Formula & Case & Theory & Remark & Result \\
\hline
I adatom layer on the NiSi (010) facet with mixed nickel/silicon termination (axis convention b < a < c) & 1.16 nm² cell & harmonic free energies on rev-vdW-DF2 & not checked against measurements; rough, and ignores reactions & equilibrium surface density of the adlayer, 200 °C, 10 Pa I2 6.1 per nm²; equilibrium surface density of the adlayer, 300 °C, 10 Pa I2 6.1 per nm²; equilibrium surface density of the adlayer, 400 °C, 10 Pa I2 6.1 per nm² \\
amorphous In-Ga-Zn oxide (In:Ga:Zn = 4:1:1) & O atom (bonded to 1 In, 1 Ga and 1 Zn; 3.79 Å from the defect) at interstitial H (charge -1; as a hydroxyl; nearest metals In at 2.4 Å, Zn at 2.5 Å, In at 2.5 Å, In at 2.8 Å and In at 2.9 Å) & HSE06 on r2SCAN geometries & such values missed their lab check; a learned potential made the glass; metals trap two of the electrons, and in HSE06 such forms are almost never as stable as charge +1; includes a lasting rearrangement of the glass & ¹⁷O QCC (C_Q) 4.44 MHz \\
reaction in which the OH⁻ anion, accompanied by the N(CH$_3$)$_4$⁺ cation, splits the Si–C bond of Si(OH)$_3$–CH$_3$ (a cluster model of a low-permittivity organosilicate) in water & 3 further explicit waters, etchant at 1 mol/L, its parts already together, associative path & LC-ωPBE-D3(BJ)/SMD//B3LYP-D4 & this method missed its lab check; B3LYP-D4 and ωB97M-V disagree, so the saddle may be misplaced & maximum Gibbs energy rise from the reactants or any minimum to a later transition state at 25 °C 138.1 kJ/mol; log10 of the Eyring rate constant per bond (s⁻¹) at 25 °C and 1 M preassociated etchant -11.4 \\
otherwise H-covered 2×1 Si(001) under an in-plane strain of +3.0% & reaction Cl* + H* → HCl(g) (recombinative desorption) at the two atoms of one dimer (Si-Cl and Si-H), 2.51 nm² cell & rev-vdW-DF2//r2SCAN+rVV10 & not checked against measurements & ΔE to the non-interacting products (reaction energy) 2.79 eV; reaction energy to the adsorbed products, before desorption 2.53 eV; desorption energy of the gas-phase product 0.26 eV \\
the gas-phase dissociation IrOF⁺ → IrO⁺ + F & - & ωB97M-V//ωB97X-D3(BJ) & not checked against measurements & dissociation energy (T = 0 K) 3.93 eV \\
gas-phase reaction CdEt → Cd + Et & - & ωB97M-V//PBE0-D3(BJ) in PySCF & - & bond strength as the dissociation enthalpy at T = 298 K 24.7 kJ/mol \\
gaseous Hf(MeCp)2Me & name: methylbis(methylcyclopentadienyl)hafnium & ωB97M-V//ωB97X-D3(BJ) & - & E(cation, optimized) − E(cation, neutral geometry) -0.06 eV \\
electron-impact cracking of IrO$_2$(OH)$_2$ gas to IrO$_2$(OH)⁺ + OH + 2e⁻ & - & r2SCAN-D4//ωB97X-D3(BJ) & not checked against measurements & 0 K thermochemical limit for the reaction 11.94 eV \\
cleavage of the Si–N bond of the silicon nitride cluster model Si(NH$_2$)F$_2$-N(SiH$_3$)$_2$ by H$_3$PO$_4$ in aqueous solution & 3 further explicit waters, etchant at 1 mol/L, associative path & PBE0-D3(BJ)/SMD//B3LYP-D4 & this method missed its lab check & complexation free energy at 25 °C (reactant complex minus separated reactants) 26.3 kJ/mol; G$_{rel}$ of the Si–O bond-forming, H-transfer transition state TS1 (25 °C, zero at separated reactants) 37.6 kJ/mol; free-energy difference at 25 °C (first intermediate, an adduct, minus separated reactants) 23.0 kJ/mol; relative free energy at 25 °C of the adduct formed as the second intermediate, with the sum of the isolated reactants set to zero -18.5 kJ/mol; Gibbs free energy of TS3 (Si-O bond formation) relative to the separated reactants at 25 °C -8.9 kJ/mol; G$_{rel}$ of the 3rd intermediate (adduct, T = 25 °C, zero at isolated reactants) -21.1 kJ/mol \\
free-standing 2H-MoTe$_2$ monolayer with one Mo atom replaced by vanadium and one H atom adsorbed beside it & - & HSE & - & favored charge state with the Fermi energy at the gap centre 0.00 e; highest accessible stable charge state q 0.00 e; lowest accessible stable charge state q -1 e \\
a free-standing (101) film of 12 cation layers cut from polar orthorhombic (Pca21) ZrO2 & polar axis c, with 1 × (F⁻ added on the positive face and O replaced by F on the negative face) per 37 Å² cell & r2SCAN+rVV10 & not checked against measurements & mean metal–ligand bond distance ⟨d⟩ in metal layer 1 numbered from the positive polar face 2.074 Å; mean metal–ligand bond distance ⟨d⟩ in metal layer 2 numbered from the positive polar face 2.169 Å; mean metal–ligand bond distance ⟨d⟩ in metal layer 3 numbered from the positive polar face 2.160 Å; mean metal–ligand bond distance ⟨d⟩ in metal layer 4 numbered from the positive polar face 2.151 Å; mean metal–ligand bond distance ⟨d⟩ in metal layer 5 numbered from the positive polar face 2.150 Å; mean metal–ligand bond distance ⟨d⟩ in metal layer 6 numbered from the positive polar face 2.148 Å \\
ligand-exchange pathway from InCl$_3$ + SiH$_2$Cl$_2$ to InHCl$_2$ + SiHCl$_3$ in the gas phase & - & ωB97X-D3(BJ) & - & ΔS of reaction at 1 bar and 298 K 3.1 J/(mol K); zero-point vibrational energy contribution to the heat of reaction -3.6 kJ/mol \\